Computed values

* baddeleyite-type hafnium oxide, S at the O position neighboring W at the Hf position, charge 0, spin 1, on the O site with 3 Hf at a mean 2.08 Å, about C1 symmetry, nucleus: Hf with 7 O at 2.04 to 2.23 Å, 3.49 Å from the atom with the most spin: PBEsol on HSE06 geometries atomic spin population (Voronoi partitioning) 0.006 electrons